{"compound": "ZrMo3C2N2", "space_group": "P-3m1", "system": "+3% biaxial strain in the (11-20) plane, other dimensions held", "method": "PBEsol", "DOS near E_F (about ±0.2 eV) [states/eV per atom]": 0.374, "E_strain [meV per atom]": 43.31, "mean biaxial stress (tension positive) [GPa]": 20.39}
{"compound": "NbP", "space_group": "Fm-3m, no. 225", "method": "PBEsol", "DOS near E_F (about ±0.2 eV) [states/eV per atom]": 0.707}
{"compound": "Ca2Hg3Ge", "space_group": "R-3m", "system": "+2% uniaxial strain along [11-20]", "method": "PBE", "DOS near E_F (about ±0.2 eV) [states/eV per atom]": 0.487, "E_strain [meV per atom]": 1.192, "σ_uniaxial (tensile > 0) [GPa]": 0.698}
{"compound": "Heusler TaRu2Al", "system": "at a pressure of 5 GPa", "method": "WC", "DOS near E_F (about ±0.2 eV) [states/eV per atom]": 0.034}
{"compound": "NiTeSe", "space_group": "P3m1", "system": "+2% uniaxial strain along [0001], other dimensions held", "method": "r²SCAN", "DOS near E_F (about ±0.2 eV) [states/eV per atom]": 0.431, "Fermi velocity averaged over the Fermi surface [10⁵ m/s]": 5.490}
{"compound": "Pb3NiTe4", "space_group": "R3m", "method": "LDA", "DOS near E_F (about ±0.2 eV) [states/eV per atom]": 0.688}
{"compound": "A15 Mo3Ga", "space_group": "Pm-3n", "method": "PBEsol", "DOS near E_F (about ±0.2 eV) [states/eV per atom]": 0.446}
{"compound": "Ni3Cu3Al2", "space_group": "R-3m, no. 166", "system": "using the Ni3Cu3Sn2 cell parameters", "method": "LDA (VWN)", "DOS near E_F (about ±0.2 eV) [states/eV per atom]": 0.562}
{"compound": "HfTa2NbC4", "space_group": "Pmm2, no. 25", "method": "LDA", "DOS near E_F (about ±0.2 eV) [states/eV per atom]": 0.325}
{"compound": "La2FeVO6", "space_group": "P4/mmm", "method": "vdW-DF-cx", "DOS near E_F (about ±0.2 eV) [states/eV per atom]": 0.423, "near-E_F spin polarization [%]": 9.05, "maximum site-projected spin moment [μB]": 2.772}
{"compound": "LiAgSn2", "space_group": "P-3m1, no. 164", "method": "PBE", "DOS near E_F (about ±0.2 eV) [states/eV per atom]": 0.387, "Fermi velocity averaged over the Fermi surface [10⁵ m/s]": 9.337}
{"compound": "Au2NiIn", "space_group": "Pmmm, no. 47", "method": "revTPSS", "DOS near E_F (about ±0.2 eV) [states/eV per atom]": 0.573, "Fermi velocity averaged over the Fermi surface [10⁵ m/s]": 5.066}
{"compound": "MnBN2", "space_group": "P-3m1, no. 164", "system": "at a pressure of 8 GPa", "method": "rev-vdW-DF2", "DOS near E_F (about ±0.2 eV) [states/eV per atom]": 0.531}
{"compound": "RuCo2Si6", "space_group": "P-3m1, no. 164", "method": "PBEsol", "DOS near E_F (about ±0.2 eV) [states/eV per atom]": 0.348}
{"compound": "HfPtS2Te2", "system": "nanosheet, +1% in-plane uniaxial strain perpendicular to the shortest lattice vector", "method": "r²SCAN", "DOS near E_F (about ±0.2 eV) [states/eV per atom]": 0.189}
{"compound": "TaSi3C2Ge2", "space_group": "P3m1", "system": "at 6 GPa", "method": "rVV10", "DOS near E_F (about ±0.2 eV) [states/eV per atom]": 0.437}
{"compound": "AlCu", "space_group": "P3m1, no. 156", "method": "PBEsol", "DOS near E_F (about ±0.2 eV) [states/eV per atom]": 0.314}
{"compound": "FeNbS4", "space_group": "P2/m", "method": "LDA", "DOS near E_F (about ±0.2 eV) [states/eV per atom]": 0.577, "near-E_F spin polarization [%]": -34.23, "maximum site-projected spin moment [μB]": 0.801}
{"compound": "CuGe2SnO5", "space_group": "P3m1, no. 156", "system": "uniaxial ε_[1-100] = +1.5%, ε_⊥ = 0", "method": "LDA", "DOS near E_F (about ±0.2 eV) [states/eV per atom]": 0.293}
{"compound": "antiperovskite Cr3GaN", "space_group": "Pm-3m", "system": "-2.4% biaxial strain in the (001) plane", "method": "r²SCAN", "DOS near E_F (about ±0.2 eV) [states/eV per atom]": 0.873, "E_strain [meV per atom]": 24.54, "mean biaxial stress (tension positive) [GPa]": -15.79}
{"compound": "hexagonal close-packed Pd", "method": "PBE", "DOS near E_F (about ±0.2 eV) [states/eV per atom]": 2.414, "Fermi velocity averaged over the Fermi surface [10⁵ m/s]": 2.364}
{"compound": "InB4N5", "space_group": "R3m, no. 160", "method": "LAK", "DOS near E_F (about ±0.2 eV) [states/eV per atom]": 0.164}
{"compound": "TiTaNb3Ru5", "space_group": "Pm", "method": "r²SCAN", "DOS near E_F (about ±0.2 eV) [states/eV per atom]": 0.360}
{"compound": "ScNbPSe2", "space_group": "R3m, no. 160", "method": "r2SCAN+rVV10", "DOS near E_F (about ±0.2 eV) [states/eV per atom]": 0.406}
{"compound": "cubic Laves phase NaPt2", "system": "at a pressure of 2.5 GPa", "method": "WC", "DOS near E_F (about ±0.2 eV) [states/eV per atom]": 0.383}
{"compound": "W2MoSi6", "space_group": "Fmmm, no. 69", "system": "uniaxial [001] strain of +1.5%", "method": "PBEsol", "DOS near E_F (about ±0.2 eV) [states/eV per atom]": 0.081, "E_strain [meV per atom]": 4.326, "σ_uniaxial (tensile > 0) [GPa]": 6.784}
{"compound": "LaIrSi3", "space_group": "I4mm, no. 107", "system": "(001) in-plane biaxial strain of -3%", "method": "LDA", "DOS near E_F (about ±0.2 eV) [states/eV per atom]": 0.303, "E_strain [meV per atom]": 24.77, "mean biaxial stress (tension positive) [GPa]": -7.832}
{"compound": "Ba2InBi", "space_group": "Amm2, no. 38", "system": "+1.2% shear deformation between [100] and [001]", "method": "PBE", "DOS near E_F (about ±0.2 eV) [states/eV per atom]": 0.641, "Fermi velocity averaged over the Fermi surface [10⁵ m/s]": 3.075, "E_strain [meV per atom]": 0.193, "stress in shear [GPa]": 0.122}
{"compound": "Ru2Cu3", "space_group": "R-3m, no. 166", "system": "(0001) in-plane biaxial strain of -1%", "method": "PBE", "DOS near E_F (about ±0.2 eV) [states/eV per atom]": 0.764}
{"compound": "Li2PbNAs", "space_group": "P4/mmm, no. 123", "system": "(001) in-plane biaxial strain of -0.5%", "method": "PBE", "DOS near E_F (about ±0.2 eV) [states/eV per atom]": 0.565, "E_strain [meV per atom]": 0.459, "mean biaxial stress (tension positive) [GPa]": -0.716}
{"compound": "Sc2Ni2N3Cl3", "space_group": "P-6m2, no. 187", "method": "LDA", "remark": "doubtful", "DOS near E_F (about ±0.2 eV) [states/eV per atom]": 0.412, "near-E_F spin polarization [%]": 30.94}
{"compound": "WVO4", "space_group": "Cmmm", "system": "on the lattice of TiVO4", "method": "PBE", "DOS near E_F (about ±0.2 eV) [states/eV per atom]": 0.483, "near-E_F spin polarization [%]": 56.21, "maximum site-projected spin moment [μB]": 1.647}